low-density amorphous InGaZnO₄ (5.24 g/cm³), In atom (bonded to 5 O; 3.79 Å from the defect) at an O vacancy holding two H (charge 0; as two H on metals; the missing O was bonded to 1 In, 1 Ga and 1 Zn; nearest metals Ga at 1.7 Å, Zn at 1.8 Å, In at 2.7 Å, Zn at 2.8 Å and In at 3.5 Å) / HSE06 on r2SCAN geometries (remark: such values missed their lab check, which had only other elements; a learned potential made the glass) / indium-115 quadrupolar coupling C_Q: 282 MHz